DFT results

Bi₃Ba (Pm3̄m) | PBEsol, Reuss's bound at 300 K | BR (300 K, PBEsol): 41 GPa
Y2Hg3Pb3 (Pmmm) | PBEsol, Reuss's bound at 300 K | BR (300 K, PBEsol): 59.1 GPa
InLaLi₂ (Fm3̄m) | PBEsol, Reuss's bound at 300 K | BR (300 K, PBEsol): 38.9 GPa
Heusler AlNbRu₂ | PBEsol, Reuss's bound at 300 K | BR (300 K, PBEsol): 243 GPa